Computed values

| Crystal | Space group | Functional | Density of states within about 0.2 eV of the Fermi energy [states/eV per atom] | Degree of spin polarisation around EF [%] | Largest local spin magnetic moment μ_spin [μ_B] |
|---|---|---|---|---|---|
| Co4Pt3Mn2 | C2/m | GGA-PBEsol | 1.349 | -14.02 | 3.002 |